First-principles data

We ran rVV10 on trigonal Pt₄O₄SeS₃ (P3m1) and found that its formation energy per atom is -0.5 eV atom⁻¹.
We ran DFT-LDA on trigonal Sn₂GeSi (P3m1) (remark: doubtful: it includes the strain energy of another functional's geometry) and found that its formation energy per atom is 0.2 eV atom⁻¹.
We ran GGA-PBE on orthorhombic Nb₃TaO₈ (Cmmm) and found that its formation energy per atom is -2.6 eV atom⁻¹.
When AlB2 (P6/mmm) is measured, the formation enthalpy is -67 kJ/mol (hexagonal). When hexagonal AlB₂ (aluminum diboride) (P6/mmm) is calculated with r2SCAN meta-GGA (remark: doubtful: it includes the strain energy of another functional's geometry), the formation energy per atom is 0.0 eV atom⁻¹.